First-principles data

silanol-terminated SiO2(101) in the α-cristobalite structure, αOH = 4.9 OH/nm² (single silanols only), reaction O-InCl2* + Sb(SiMe3)3 → O-InCl(Sb(SiMe3)2)* + SiMe3Cl (ligand swap with a co-reactant; following O-H* + InCl3 → O-InCl2* + HCl; the grafted In is bonded to one O and one OH of the surface), 1.63 nm² supercell
functional: RPBE//r2SCAN+rVV10
remark: not checked against measurements
activation barrier (from the adsorbed state): 1.45 eV
transition-state energy (relative to the separated reactants): 1.13 eV
reverse barrier (from the adsorbed products): 1.72 eV